DFT results

crystal & space group & case & functional & result \\
\hline
Bi4Pd5Dy4 & #215 & - & a learned potential, quasi-harmonic to first order, on a structure that the potential relaxed and DFT didn't & α_L (directional avg., 300 K, ML potential) 13.8 ×10⁻⁶ K⁻¹; MLIP-predicted mean CLTE, 300 K to 1000 K 14.0 ×10⁻⁶ K⁻¹; MLIP-predicted mode-averaged Gruneisen parameter at T = 300 K 2.19; thermal pressure coefficient αK_T at 300 K (MLIP) 3.86 MPa/K; linear thermal expansion coefficient along the a axis at 300 K from a machine-learning potential 13.8 ×10⁻⁶ K⁻¹; MLIP-predicted axial thermal expansion coefficient α_b at 300 K 13.8 ×10⁻⁶ K⁻¹ \\
Yb3LuPd4 & Im-3m & - & PBEsol, Reuss's bound at 300 K & bulk modulus in the Reuss approximation at 300 K calculated with the PBEsol functional 85 GPa \\
Ti2B2C & #166 & compare: mixture & BEEF-vdW against the same mixture & E(compound) − E(competing-phase mixture) in BEEF-vdW 6 meV/atom \\
Al4SiS4 & I-4 & - & r2SCAN+rVV10 & net spin moment 0.00 Bohr magnetons per atom \\
SnBaK2Te4 & #121 & - & HSE06 & calculated E_g^dir 1.57 eV \\
Li3Mg2Co3O8 & R-3m & - & r2SCAN+rVV10 & volume 8.2 A^3/atom \\
AlNb2B2 & #127 & - & r²SCAN & heat of formation -0.56 eV/atom \\
ZrCaGeO5 & #2 & - & HSE06 & calculated E_g^dir 5.68 eV \\